First-principles data

Calculations on AuCu4U in F-43m, No. 216 (+2.4% strain along the [001] axis, no transverse cell relaxation) with PBEsol (remark: not the ground state; doubtful: a reported test of magnetic order or of stability may not show what is said of it) yield a net magnetization of 0.22 μB/atom.
Calculations on Al4CuMnNi2 in P4/mmm, No. 123 with r2SCAN yield a net magnetization of 0.36 μB/atom.
Calculations on CoNi3 in Pmmn with OFR2 yield a net magnetization of 0.94 μB/atom. In experiments on Co0.25Ni0.75 (alloy, fcc, Fm-3m), the saturation moment per atom is 0.876 μB (298 K).
With HSE06, we obtain for FePbSn in Ima2, No. 46 (spins antiparallel between neighbouring (001) planes) a net magnetization of 0.00 μB/atom.
Calculations on Fe5Si in P-3m1, No. 164 (-1% biaxial strain parallel to (0001)) with r²SCAN+rVV10 yield a net magnetization of 2.03 μB/atom.
Calculations on CuMn3Pt4 in P4/mmm, No. 123 with PBEsol+SOC (remark: not the ground state) yield a net magnetization of 1.53 μB/atom.
With PBEsol, we obtain for EuPd5 in P6/mmm, No. 191 (+0.5% biaxial strain parallel to (0001)) a net magnetization of 1.09 μB/atom.
With PBEsol+SOC, we obtain for InPt2U in I4/mmm, No. 139 (+3% biaxial strain parallel to (001)) a net magnetization of 0.00 μB/atom.